Crystal & Case & Theory & Remark & Result \\
\hline
theta-Al$_{2}$O$_{3}$ & complex of fluorine at the oxygen position and fluorine at the oxygen position, charge -1, spin 1/2, on the O site with 3 Al at a mean 1.83 Å and the O site with 3 Al at a mean 1.79 Å, about C1 symmetry, nucleus: Al with 2 O at 1.83 to 1.87 Å, 1 F at 1.98 Å and 1 Al at 2.46 Å, with the most spin & DD-PBE0 on HSE06 geometries & the sign means little, as η is near 1 & ²⁷Al nuclear quadrupole coupling constant (NQCC) 19.2 MHz \\
wurtzite AlN & complex of zirconium at the aluminum position and the nitrogen self-interstitial, charge +1, spin 1/2, about C1 symmetry, nucleus: Al with 4 N at 1.85 to 1.87 Å, 2.7 Å from the atom with the most spin & PBEsol on HSE06 geometries & - & ²⁷Al nuclear quadrupole coupling constant (NQCC) 8.35 MHz; atomic spin population (Voronoi partitioning) 0.028 electrons \\